[DFT (r2SCAN)] Sr2CaAu4Al3 (P-4m2): real relative permittivity (n² − k²) at 633 nm = -13, imaginary dielectric function ε2(633 nm) = 13
[DFT (r2SCAN)] SrPt2In (Pmma): real relative permittivity (n² − k²) at 633 nm = -7.3, imaginary dielectric function ε2(633 nm) = 15
[DFT (r2SCAN)] ZrNiPdZn (F-43m): real relative permittivity (n² − k²) at 633 nm = 4.7, imaginary dielectric function ε2(633 nm) = 12
[DFT (r2SCAN)] CrN (P63/mmc): real relative permittivity (n² − k²) at 633 nm = 14, imaginary dielectric function ε2(633 nm) = 13
[DFT (r2SCAN)] YW2Si2C (P4/mmm): real relative permittivity (n² − k²) at 633 nm = 6.8, imaginary dielectric function ε2(633 nm) = 23
[DFT (r2SCAN)] Ta3Al2N (P4132): real relative permittivity (n² − k²) at 633 nm = 3.4, imaginary dielectric function ε2(633 nm) = 25
[DFT (r2SCAN)] CuAl (P4/mmm): real relative permittivity (n² − k²) at 633 nm = -25, imaginary dielectric function ε2(633 nm) = 30
[DFT (r2SCAN)] ZrPd9Bi2 (P4/mmm): real relative permittivity (n² − k²) at 633 nm = -0.06, imaginary dielectric function ε2(633 nm) = 33
[DFT (r2SCAN)] Y6Cu5Ag (Cmmm): real relative permittivity (n² − k²) at 633 nm = -3.2, imaginary dielectric function ε2(633 nm) = 5.7
[DFT (r2SCAN)] YTiNi (P4/nmm): real relative permittivity (n² − k²) at 633 nm = 3.9, imaginary dielectric function ε2(633 nm) = 17
[DFT (r2SCAN)] CaYZnIn (P4mm): real relative permittivity (n² − k²) at 633 nm = 2.8, imaginary dielectric function ε2(633 nm) = 21
[DFT (r2SCAN)] Ni9Ga2Sn (P4/mmm): real relative permittivity (n² − k²) at 633 nm = -13, imaginary dielectric function ε2(633 nm) = 25
[DFT (r2SCAN)] Hf4CP2N (P-3m1): real relative permittivity (n² − k²) at 633 nm = 2.9, imaginary dielectric function ε2(633 nm) = 18
[DFT (r2SCAN)] Ba4In2P (I4/mmm): real relative permittivity (n² − k²) at 633 nm = 2.2, imaginary dielectric function ε2(633 nm) = 7.5
[DFT (r2SCAN)] La2Pt4GeAs3 (P-4m2): real relative permittivity (n² − k²) at 633 nm = 5.0, imaginary dielectric function ε2(633 nm) = 16
[DFT (r2SCAN)] Sc2Pd9Sb (P4/mmm): real relative permittivity (n² − k²) at 633 nm = 8.4, imaginary dielectric function ε2(633 nm) = 28
[DFT (r2SCAN)] LaAu2Zn6 (P4/mmm): real relative permittivity (n² − k²) at 633 nm = -5.0, imaginary dielectric function ε2(633 nm) = 33
[DFT (r2SCAN)] antiperovskite La3SnC: real relative permittivity (n² − k²) at 633 nm = 6.5, imaginary dielectric function ε2(633 nm) = 13
[DFT (r2SCAN)] Mg2Pt3Cu2 (Cmmm): real relative permittivity (n² − k²) at 633 nm = -4.0, imaginary dielectric function ε2(633 nm) = 18
[DFT (r2SCAN)] Sc4NiIn12 (Im-3m): real relative permittivity (n² − k²) at 633 nm = -7.5, imaginary dielectric function ε2(633 nm) = 28
[DFT (r2SCAN)] CaNi2GeSi (I4mm): real relative permittivity (n² − k²) at 633 nm = -2.2, imaginary dielectric function ε2(633 nm) = 8.4
[DFT (r2SCAN)] Zr5N2 (C2/c): real relative permittivity (n² − k²) at 633 nm = 0.31, imaginary dielectric function ε2(633 nm) = 17
[DFT (r2SCAN)] Ti3Pd4 (R-3): real relative permittivity (n² − k²) at 633 nm = 4.2, imaginary dielectric function ε2(633 nm) = 19
[DFT (r2SCAN)] La2CuGe6 (Amm2): real relative permittivity (n² − k²) at 633 nm = -4.0, imaginary dielectric function ε2(633 nm) = 15